DFT results

With r2SCAN, we obtain for O at the Σ9 (114)[1-10] symmetric tilt grain boundary in fcc Cu (one solute atom per 1.08 nm²) (remark: only its sign was checked against measurements) a Rice-Wang change in the work of separation per solute atom (negative if embrittling) (solute left where the cleavage finds it) of -1.32 eV and a change in the work of separation per area (solute left where the cleavage finds it) of -0.19 J/m².

Calculations on H at a Σ = 13 (510)[001] symmetric tilt GB in body-centred cubic Mo (one impurity atom per 0.76 nm²) with PBEsol (remark: only its sign in r2SCAN was checked against measurements) yield a Rice-Wang change in the work of separation per solute atom (negative if embrittling) (solute at its most stable site on either fracture surface) of -0.28 eV.

Calculations on hcp-Ru STGB (112̄1)[11̄00] with O solute (one impurity atom per 0.84 nm²) with PBEsol (remark: only its sign in r2SCAN was checked against measurements) yield a Rice-Wang change in the work of separation per solute atom (negative if embrittling) (solute at its most stable site on either fracture surface) of -3.88 eV.